Within HISS, Ag₂Hf (P6/mmm, no. 191) is found to have a compression modulus of 111 GPa.

Within PET-OMAD-S (machine-learned potential), CdP2 (I4122) is found to have a compression modulus of 51 GPa.